Calculated properties

Ta2PtTe6 [C2/m] was studied in r2SCAN+rVV10, where its wavelength of the dip in R(λ) equals 480 nm and its reflectivity at the dip equals 33 %.

Within r²SCAN, Sr2Cu3AuGe4 [P-4m2] is found to have a wavelength of the dip in R(λ) of 450 nm and a reflectivity at the dip of 27 %.